With DFT (r2SCAN), we obtain for Ca2V3O8 (calcium vanadium oxide) (space group C2/m, #12) ((001) biaxial strain, ε = -1.5%) a volume per atom of 11.7 A^3/atom.
With DFT (r2SCAN), we obtain for Ba3Sn2Ge2 (barium tin germanide) (space group Immm, #71) a volume per atom of 34.5 A^3/atom.
With r²SCAN+SOC, we obtain for Sr2InBi5 (space group Cmmm) a volume per atom of 32.1 A^3/atom.
Calculations on Hf3TaSe8 (hafnium tantalum selenide) (space group P-3m1, #164) with rev-vdW-DF2 yield a volume per atom of 24.1 A^3/atom.